When the C_O-Y_Hf associate in ferroelectric orthorhombic HfO2 (charge 0, spin 1/2, on the O site with 4 Hf at a mean 2.18 Å, about C1 symmetry, nucleus: Hf with 6 O at 2.03 to 2.23 Å and 1 C at 2.21 Å, 2.21 Å from the atom with the most spin) is calculated with DD-PBE0 on HSE06 geometries (remark: the electron may be partly the host's own; the isotropic part lacks core polarization), the ¹⁷⁷Hf Fermi contact hyperfine interaction is -10.4 MHz and the axial part (A∥ − A_iso)/2 of the ¹⁷⁷Hf hyperfine tensor is 0.59 MHz.